clean (110) surface of tungsten, bis(tert-butylimido)bis(dimethylamido)molybdenum adsorbed on a full inhibitor layer of bis(dimethylamino)dimethylsilane (bound by SiMe2(NMe2)2 → SiC4H12N* + C2H6N*; 1.3 per nm²), 1.48 nm² cell, gas at 10 Pa by transition-state theory on r2SCAN+rVV10 (remark: not checked against measurements; with estimated vibrations) -> log10 θ_mol,eq (fractional, non-reactive) at 250 °C -9.2
SiO2 on Si(110) (model 2), O atom (bonded to 2 Si at 1.64 Å with an angle of 128°; 3.6 Å from the defect's centre; 3.1 Å into the amorphous SiO2 from the interface) at a Si dangling bond (backed by three O) (charge 0; spin moment 1 μB; 3.5 Å into the amorphous SiO2 from the interface) in a stack by PBEsol ΔSCF on HSE06 geometries (remark: atoms' shifts narrowly missed their lab check; one small model of the interface; the mean of any spin-split line) -> O 1s chemical shift relative to the same atom in the absence of the defect 0.00 eV
pristine iridium (111) substrate, N atom (in H3N2; bonded to H and N, and to 2 Ir of the surface) of the adsorbed product of the step N2H4 → NHNH2* + H* (N2H4 dissociates at a bond to H), coverage 0.98 per nm² by PBEsol ΔSCF on r2SCAN+rVV10 geometries (remark: the product may have lower forms) -> Fermi-referenced N 1s XPS binding energy calibrated to a single measured peak 399.84 eV
dissociation of SnF3 into SnF2 and F in the gas phase by CCSD(T)//ωB97X-D3(BJ) (remark: not checked against measurements) -> bond dissociation energy (BDE) at 0 K 2.56 eV
WSi2 (I4/mmm), slip by 1/2[1-11] on (110), between atomic planes 2.29 Å apart, under 2% compressive biaxial strain in the plane by RPBE on r2SCAN geometries (remark: not checked against measurements) -> γus (normal relaxation only) 2319 mJ/m²
ferroelectric orthorhombic hafnia, N-on-O substitution (NO), charge 0, spin 1/2, on the O site with 3 Hf at a mean 2.10 Å, about C1 symmetry, nucleus: Hf with 1 N at 2.10 Å and 6 O at 2.11 to 2.24 Å, 2.1 Å from the atom with the most spin by PBEsol on HSE06 geometries (remark: the electron may be partly the host's own) -> ∫(ρ↑ − ρ↓) dV over the atom's Voronoi cell -0.001 electrons
gas-phase dissociation SiHEt2 → SiHEt + C2H5 by r2SCAN-D4//ωB97X-D3(BJ) (remark: not checked against measurements) -> bond dissociation energy (BDE) at 0 K 2.61 eV
gas-phase dissociative ionization e⁻ + WF5(NHtBu) → WF5 + NHtBu⁺ (rearranged) + 2 e⁻ by PBE0-D3(BJ)//ωB97X-D3(BJ) (remark: not checked against measurements) -> thermochemical reaction threshold ΔE(0 K) 8.17 eV
Si44N62H26 supercell representing amorphous SiN:H with 20 at% H, one Ne atom, at one cell's lowest site, centred 2.27 Å from the nearest atom of the undisturbed glass, closest contact Ne to H 2.31 Å, at rest by r2SCAN+rVV10 (remark: the glass is a bond-switching model) -> Bader atomic charge Q(Ne) -0.03 e, Δr_max of the host atoms 0.08 Å, host strain energy 0.01 eV
(110) MgF2, ligand transfer F* + SiCl2(CH3)2 → Cl* + SiFCl(CH3)2, which hands Cl to a top Mg atom (originally bonded to 5 F), 1.58 nm² cell by r2SCAN+rVV10 (remark: the ligand ends on another atom) -> ZPE correction to the reaction energy (separated reactants → separated products) 0.00 eV
Ca-substituted perovskite BaTiO3 (6 Ca on Ba sites per 8 formula units), one quasi-random cell, stress-free, space group P42mc, pseudocubic axes a ≤ b ≤ c by DFT (LDA) (remark: the same calculation in PBEsol on the r2SCAN+rVV10 structure missed its lab check) -> electronic dielectric constant along a 6.22, bb component of the electronic dielectric tensor 6.22, ε^∞_cc 5.83
gas-phase reaction ZnMe(NHMe) → ZnHMe + HN=CH2 by transition-state theory on ωB97M(2)//PBE0-D3(BJ) (remark: not checked against measurements) -> log10(k∞/s⁻¹) at 200 °C -7.8, log10(k∞/s⁻¹) at 300 °C -4.2, log10(k∞/s⁻¹) at 400 °C -1.7